Calculated properties

DD-PBE0 on HSE06 geometries predicts that Zr on Al's site next to a vacancy of Al in wurtzite AlN (P63mc) (charge +1, spin 3/2, about Cs symmetry, nucleus: N with 2 Al at 1.84 to 1.85 Å and 1 Zr at 1.96 Å, 3.27 Å from the atom with the most spin) (remark: the ground state is unsure; the sign means little, as η is near 1) has a ¹⁴N nuclear quadrupole coupling constant of -1.56 MHz. HSE06 ΔSCF on r2SCAN+rVV10 geometries gives an O atom (in a molecule with no bond to the surface; bonded to H and S; donating an H bond to O) of intact adsorbed MeSO3H on amorphous HfO2 with a surface OH density of 6.7 nm⁻² (adsorbed at an areal density of 0.84/nm²) (remark: its lab check passed, but had no case like this; one small patch, and a learned potential made the glass; at best metastable, as a reacted form is lower) an O 1s binding energy (referenced to the vacuum level of the adsorbate-free surface, calibrated to one measured line) of 537.71 eV and an EB(O 1s) − EB(substrate O 1s) of 3.36 eV. r2SCAN+rVV10 gives a gain peak (mostly the antisymmetric deformation of CH3 bonded to N) in the infrared difference spectrum (after less before, reacting groups only, field normal to the surface, 20 cm-1 line width) of the step Ta(NMe2)5 → Ta(NMe2)4* + NMe2* on bare Ru(0001) surface (1.0 nm² surface cell) (remark: such values missed their lab check in r2SCAN+rVV10; the product may have lower forms) a harmonic normal-mode frequency of 1497 cm^-1. r²SCAN gives an O atom (bonded to 1 Ga and 2 Zn; to 1 Ga and 3 Zn without the defect; 3.02 Å from the defect) at an O vacancy holding one H (charge +1; as H on metal; the missing O was bonded to 4 Zn; nearest metals Zn at 2.0 Å, Zn at 2.0 Å, Zn at 2.9 Å, Zn at 2.9 Å and Zn at 3.3 Å) in amorphous oxide with a metal composition of In:Ga:Zn = 1:3:6 (remark: not checked against measurements; a learned potential made the glass; without the cell's charged background, about 0.2 eV higher per unit of positive charge; with the core hole its sign may differ) an initial-state oxygen 1s core-electron binding energy minus its mean value in the film without defects of 0.49 eV and an O 1s binding energy shift in the initial-state approximation, relative to the same atom without the defect of -0.24 eV. PBEsol on HSE06 geometries gives the Al_{Zr}-Cl_{O} complex in monoclinic ZrO2 (P2_1/c, no. 14) (charge +1, spin 1/2, on the O site with 3 Zr at a mean 2.09 Å, about C1 symmetry, nucleus: O with 1 Al at 1.97 Å and 3 Zr at 2.18 to 2.60 Å, 2.65 Å from the atom with the most spin) (remark: this charge is never the stable one; the sign means little, as η is near 1) a ¹⁷O quadrupole coupling constant of 1.51 MHz. r2SCAN ΔSCF predicts that the N_{O}-Si_{Hf} complex in ordered Hf0.5Zr0.5O2 (Pc, no. 7) (polar orthorhombic phase, Hf and Zr in alternate (001) planes, charge +3, on the O site with 2 Hf at 2.04 to 2.13 Å and 1 Zr at 2.17 Å, atom: O with 1 N at 1.47 Å, 1 Hf at 2.12 Å and 1 Zr at 2.35 Å, 1.5 Å from the defect) (remark: such values missed their lab check) has an O 1s XPS chemical shift vs. the equivalent site in the defect-free crystal of 2.21 eV, an O 1s core-level shift with respect to the site-averaged pristine bulk value of 1.99 eV, an O 1s BE shift due to initial-state effects, relative to the same lattice site in the pristine bulk of 2.11 eV and a final-state term of the O 1s CLS (referenced to the equivalent site in the defect-free bulk) of 0.10 eV. r2SCAN+rVV10 predicts that the reaction Zn-O + H2S → Zn-SH + H-O of one molecule with one Zn-O bond in InGaZnO4 with an amorphous structure (at one 1.92 Å bond picked as typical, with the attacked Zn bonded to 4 O, and the leaving O to 1 Ga, 1 Zn and 1 In at angles of 110° and 113° to the bond, in the product) (remark: a learned potential made the glass; other bonds change too) has a r(Zn_attacked–O_leaving) of 3.77 angstrom, a distance of the molecule's sulfur atom from the attacked zinc atom of 2.26 angstrom, a S–H distance (S from the molecule, H the transferred atom) of 2.92 angstrom and an O···H distance (leaving atom to transferred atom) of 0.98 angstrom. r²SCAN predicts that a Ga atom (bonded to 4 O; 3.91 Å from the defect) at an O vacancy holding one H (charge +1; as H on metal; the missing O was bonded to 1 In and 2 Ga; nearest metals Ga at 1.7 Å, Ga at 2.1 Å, In at 2.5 Å, Ga at 3.0 Å and Zn at 3.6 Å) in amorphous oxide with a metal composition of In:Ga:Zn = 3:2:1 (remark: not checked against measurements; a learned potential made the glass; without the cell's charged background, about 0.2 eV higher per unit of positive charge; with the core hole its sign may differ) has an initial-state gallium 1s core-electron binding energy minus its mean value in the film without defects of 0.16 eV and a Ga 1s binding energy shift in the initial-state approximation, relative to the same atom without the defect of -0.12 eV. r²SCAN gives an In atom (with a share of the trapped electrons; neighbours O at 2.12, 2.19, 2.19, 2.32 and 2.34 Å; nearest metal In at 2.87 Å; 2.07 Å from the defect) at an O vacancy holding one H (charge -1; as H on metal; the missing O was bonded to 3 In; nearest metals In at 1.8 Å, In at 2.1 Å, In at 2.7 Å, In at 3.5 Å and In at 3.6 Å) in amorphous ternary oxide containing indium and zinc in a mole ratio of 2 to 1 (remark: a learned potential made the glass; it may ionize in a larger cell; metals trap two of the electrons, and in HSE06 such forms are almost never as stable as charge +1) an excess s-electron population in the atomic sphere over that of the same atom in the absence of the defect of 0.09. r²SCAN gives an O atom (bonded to 1 In and 2 Ga; 3.36 Å from the defect) at interstitial H (charge -1; as a hydroxyl; nearest metals Zn at 2.4 Å, Zn at 2.5 Å, In at 2.7 Å, In at 3.0 Å and Zn at 3.1 Å) in amorphous In-Ga-Zn oxide (In:Ga:Zn = 5:1:3) (remark: not checked against measurements; a learned potential made the glass; it may ionize in a larger cell; metals trap two of the electrons, and in HSE06 such forms are almost never as stable as charge +1; without the cell's charged background, about 0.2 eV higher per unit of positive charge; with the core hole its sign may differ) an initial-state oxygen 1s core-electron binding energy minus its mean value in the film without defects of -0.27 eV and an O 1s binding energy shift in the initial-state approximation, relative to the same atom without the defect of 0.00 eV. G0W0@ωB97X-D3(BJ)//ωB97X-D3(BJ) predicts that gaseous Sb(SiH3)3 (name: tris(silyl)antimony) (remark: not checked against measurements) has a vertical ionization energy from occupied level 8 (counted from the HOMO, degenerate levels as one) of 19.3 eV. r2SCAN+rVV10 predicts that V_Se near the a-Al2O3/1L-WSe2 interface (1.6 Å into the monolayer WSe2 from interface 1, at a site bonded to 3 W, Fermi level at the VBM of monolayer WSe2, against trigonal Se) (remark: one site in one model; includes a wider rearrangement of the stack; not checked against measurements) has a ΔEf, charge state 0 of 3.15 eV and a ΔEf, charge state -2 of 5.88 eV.